Computed values

Crystal	Symmetry	Theory	Result
SrCa2Ga2	No. 12	r²SCAN	J_s 0.018 T; spin polarization at the Fermi level 33 %
Cs3CeY2S6	No. 12	r2SCAN+rVV10	J_s 0.033 T
Eu2Si5N8	Pmn21	r²SCAN	J_s 0.90 T
Ba12MgAu5	No. 71	r²SCAN	J_s 0.016 T; spin polarization at the Fermi level 1 %
K2Ce2PuS6	C2/m	r2SCAN+rVV10	J_s 0.22 T; spin polarization at the Fermi level 100 %
VCoPdPt	No. 119	r²SCAN	J_s 0.058 T; spin polarization at the Fermi level -45 %
CsRbWF6	No. 163	r2SCAN+U	J_s 0.11 T
NbFe4Al	No. 216	r²SCAN	J_s 1.15 T; spin polarization at the Fermi level 17 %
Na2CuMnCl6	No. 1	r2SCAN+U	J_s 0.19 T
RhPd12Pt3	P4/mmm	r²SCAN	J_s 0.33 T; spin polarization at the Fermi level -38 %
Ti3Te	No. 223	r²SCAN	J_s 0.23 T; spin polarization at the Fermi level -28 %
Yb3Pd4	No. 148	r²SCAN	J_s 0.098 T; spin polarization at the Fermi level -83 %
Ba6AgZn2	No. 71	r²SCAN	J_s 0.001 T; spin polarization at the Fermi level -21 %
WFePt6	No. 12	r²SCAN	J_s 0.41 T; spin polarization at the Fermi level 2 %
K2Li2IrO4	C2/m	r²SCAN	J_s 0.11 T
LaScNpO6	No. 163	r²SCAN	J_s 0.086 T
Ta2VRu3	No. 51	r²SCAN	J_s 0.013 T; spin polarization at the Fermi level 7 %
Zr3NbPd2	No. 123	r²SCAN	J_s 0.045 T; spin polarization at the Fermi level 9 %
NiPt4Au	No. 123	r²SCAN	J_s 0.26 T; spin polarization at the Fermi level -25 %
ScTi2Pd3	Cmmm	r²SCAN	J_s 0.027 T; spin polarization at the Fermi level 8 %
GdAg3P2S8	No. 15	r²SCAN	J_s 0.26 T
PuHS	P-6m2	r²SCAN	J_s 1.20 T; spin polarization at the Fermi level 100 %
Mn5Sb4	P-6m2	r²SCAN	J_s 1.14 T; spin polarization at the Fermi level -30 %
Ni3O2(BO3)	No. 55	r2SCAN+U	J_s 0.43 T; spin polarization at the Fermi level 100 %